NiNpCl₆ (P-31m) by r²SCAN+U+rVV10 shifted to the HSE06 gap => refractive index at 589 nm (E ⊥ c) 1.82, real part of the refractive index for E ∥ c at 589 nm 1.98
C₁₂H₁₆Br₂CuN₈ (C2/c) by r²SCAN+rVV10 shifted to the HSE06 gap => refractive index (589 nm, 4° from c) 1.71, refractive index along the b axis at 589 nm 1.74, refractive index nearly perpendicular to (100) at a wavelength of 589 nm 1.78
Cs₃Hg₂Br₅Cl₂ (I4/mmm) by r²SCAN+rVV10 shifted to the HSE06 gap => refractive index at 589 nm (E ⊥ c) 2.19, real part of the refractive index for E ∥ c at 589 nm 2.32
Pb₂CdNpO₆ (P2₁/c) by r²SCAN shifted to the HSE06 gap => index of refraction at 589 nm for light polarized perpendicular to the ab-plane 2.35, refractive index along the b axis at 589 nm 2.40, RI at 589 nm (along a) 2.44
C₅H₂Br₂S₃ (P2₁/c) by r²SCAN+rVV10 shifted to the HSE06 gap => refractive index (589 nm, 6° from c) 1.90, refractive index along the b axis at 589 nm 2.01, refractive index nearly perpendicular to (100) at a wavelength of 589 nm 2.18
Li₄CrReO₆ (C2) by r²SCAN+U shifted to the HSE06 gap => index of refraction at 589 nm along a principal axis tilted 32° from b 1.10, refractive index (589 nm, nearly ⊥ ab plane) 1.71, index of refraction at 32° to the a-axis for a wavelength of 589 nm 2.23
SrGd₂Co₂O₇ (P2₁) by r²SCAN+U shifted to the HSE06 gap => real part of the refractive index for E ∥ c at 589 nm 2.61, refractive index along the b axis at 589 nm 3.95, RI at 589 nm (along a) 3.95
ordered PbTe₀.₈S₀.₂ (R-3m) by r²SCAN+rVV10 shifted to the HSE06 gap => refractive index at 589 nm (E ⊥ c) 7.14, real part of the refractive index for E ∥ c at 589 nm 7.38
CeNi(BO₃)₂ (R-3) by r²SCAN+U shifted to the HSE06 gap => refractive index at 589 nm (E ⊥ c) 2.15, real part of the refractive index for E ∥ c at 589 nm 2.07
Ba₆Y₂Ga₄O₁₅ (P2/c) by r²SCAN shifted to the HSE06 gap => index of refraction at 39° to the a-axis for a wavelength of 589 nm 1.89, refractive index along the b axis at 589 nm 1.89, refractive index (589 nm, 38° from c) 1.91
NiSn(PO₄)₂ (P2₁/m) by r²SCAN+U shifted to the HSE06 gap => refractive index along the b axis at 589 nm 1.73, index of refraction at 31° to the a-axis for a wavelength of 589 nm 1.74, refractive index (589 nm, 31° from c) 1.76
Na₂NpPuN₄ (P2/m) by r²SCAN shifted to the HSE06 gap => refractive index nearly perpendicular to (100) at a wavelength of 589 nm 2.49, refractive index (589 nm, 3° from c) 3.49, refractive index along the b axis at 589 nm 3.55